First-principles data

SevenNet-0 (machine-learned potential) run on CaLuSSe in #99 finished: E_f = -1.87 eV atom⁻¹
SevenNet-l3i5 (machine-learned potential) run on CoNi4Pt3 in #12 finished: G_Hill = 72.37 GPa, Young's modulus (Voigt–Reuss–Hill average) = 197.6 GPa, Hill-averaged Poisson ratio = 0.365, aggregate compressional wave velocity V_P = 4.921 km/s, v_t (polycrystal) = 2.268 km/s, Debye temperature Θ_D from the average sound velocity = 323.8 K
DFT (PBEsol) run on Li2NbS4V in #187 finished: hole effective mass m_h* harmonically averaged over directions = 0.826 mₑ, G_Hill = 63.65 GPa, Young's modulus (Voigt–Reuss–Hill average) = 153.8 GPa, elastic tensor component C11 = 201.8 GPa, elastic tensor component C12 = 51.58 GPa
MS-B86bl run on IrRhIn4 in P4/mmm finished: V/N = 21.3 Å^3/atom
HSEsol run on S6Se2Sn3Ti in #166 finished: theoretical band-gap energy = 0.95 eV
DFT (r2SCAN) run on C4SiTiW2 in #156 finished: E_f = 0.12 eV atom⁻¹
DFT (r2SCAN) run on Co2GaHf2InIr2 in #115, -2% biaxial strain in the (001) plane finished: V/N = 15.2 Å^3/atom
HSE12s run on Au2Li7 in #162 finished: theoretical band-gap energy = 0.00 eV
DFT (r2SCAN) run on GeSiTi in #43, +1% uniaxial strain along [100] (remark: doubtful) finished: strain-induced change in total energy = 0.926 meV atom⁻¹
WC run on Al3Pt2 in #194, at 3 GPa finished: N(E) within ~0.2 eV of E_F = 0.406 states/eV per atom
PET-OMat-S (machine-learned potential) run on CuGaO6Si2 in #146, at 5 GPa finished: V/N = 9.0 Å^3/atom
CHGNet 0.3.0 (machine-learned potential) run on silicon dioxide in #141 finished: total-energy difference E − E_P41212 = 270.4 meV atom⁻¹
GW (G0W0@HSE06) run on Bi3O2S3 in #139, at 4 GPa finished: theoretical min. direct gap = 0.806 eV
HSEsol run on Zr2RuGe2 in P4/mbm finished: theoretical band-gap energy = 0.00 eV
r2SCAN+D3(BJ) run on Te2O2SeS in Pm finished: theoretical min. direct gap = 1.802 eV
revPBE0 run on InGaAs2 in P3m1 finished: V/N = 25.9 Å^3/atom
vdW-DF3-opt1 run on CI2Sc2 in #164, -0.5% biaxial strain in the (0001) plane finished: strain-induced change in total energy = 0.652 meV atom⁻¹, average in-plane stress (tensile positive) = -0.741 GPa
DFT (PBEsol) run on ClCs2I3Zn in #71, on the lattice of Cs2CdClI3 finished: theoretical band-gap energy = 1.81 eV
WC run on CoCu2GeTe4 in #121 (remark: not the ground state) finished: N(E) within ~0.2 eV of E_F = 0.553 states/eV per atom, electron spin polarization in an energy window around E_F = -43.37 %, maximum site-projected spin moment = 1.751 μ_B
DFT (r2SCAN) run on Co7Ga in #139 finished: N(E) within ~0.2 eV of E_F = 0.570 states/eV per atom, electron spin polarization in an energy window around E_F = -53.63 %, maximum site-projected spin moment = 1.929 μ_B
DFT-LDA run on BaPb2SeTe2 in #71 finished: G_Hill = 21.09 GPa, Young's modulus (Voigt–Reuss–Hill average) = 54.99 GPa, Hill-averaged Poisson ratio = 0.303, aggregate compressional wave velocity V_P = 3.201 km/s, v_t (polycrystal) = 1.700 km/s
rev-vdW-DF2 run on F2O3Te2 in #2 finished: photon energy at which the absorption coefficient reaches 10 μm⁻¹ = 3.531 eV, reflectance at 589 nm = 16.83 %, RI at 589 nm = 2.391, extinction coefficient κ (λ = 589 nm) = 0.000, RI at 193 nm = 2.127, extinction coefficient κ (λ = 193 nm) = 1.469
PET-OMAD-S (machine-learned potential) run on In6GaP6Sb in R3m (remark: without LO-TO splitting) finished: top zone-centre optical mode = 331 cm⁻¹
mBJ run on GeHfO3 in #221 finished: median optical transition energy = 5.545 eV